Simulation summary

r2SCAN with half a core hole gives an O atom (neighbours Zn at 1.88 Å (which has 4 O), In at 2.15 Å (5 O), In at 2.21 Å (6 O), In at 2.49 Å (6 O)) in a-InGaZnO<sub>4</sub> cooled at a rate of 270 × 10¹² K/s (defect-free quenched configuration #4, spectral broadening 1 eV, measured ZnO peak used as the energy calibration standard) (remark: such values missed their lab check; a learned potential made the glass) an oxygen K-edge XAS onset (0.25 Mb cross-section threshold) of 531.61 eV, a center of mass of the O K-edge XAS spectrum between 528 and 548 eV of 538.22 eV, a location of the 1st of 4 maxima in the O K-edge absorption cross-section of 534.1 eV, an energy of the 2nd of 4 peaks in the O K-edge XANES of 536.1 eV, an O K-edge absorption peak energy (3rd of 4 peaks) of 538.7 eV and an oxygen K-edge absorption peak energy (4th of 4 peaks) of 543.0 eV.